Calculations on WMoCo₃Ru₃ (P-6m2) (at 5 gigapascals) with PBEsol yield a near-Fermi-level density of states (DOS, window half-width ≈ 0.2 eV) of 0.803 states/eV per atom. When GaAs (F-43m) is measured, the electron mass is 0.067 m_e (cubic, 300 K). With PBEsol, we obtain for zinc-blende gallium arsenide (F-43m) an electron band mass of 0.02 m_e. Calculations on Rb₂Ge₂Cl₃I₃ (Pmmm) (at the lattice parameters of Rb₂Sn₂Cl₃I₃) with rev-vdW-DF2 yield a calculated bandgap of 0.68 eV. With r2SCAN, we obtain for AgCu₃O₂ (Cmce) a calculated bandgap of 0.70 eV. Calculations on Sn₂Mo₂S₇Se (Pm) with r²SCAN+rVV10 yield a near-Fermi-level density of states (DOS, window half-width ≈ 0.4 eV) of 0.323 states/eV per atom. With PBE, we obtain for Cd₂Sn₂S₃Te (Pmmm) (at 4 gigapascals) an average volume per atom of 23.3 A^3/atom. Calculations on CeLaSb₂Te₂ (P4mm) with PBEsol yield a formation energy from the elements of -1.22 eV/atom. With HSE06, we obtain for LiLaHfTiO₆ (F-43m) a calculated bandgap of 3.94 eV.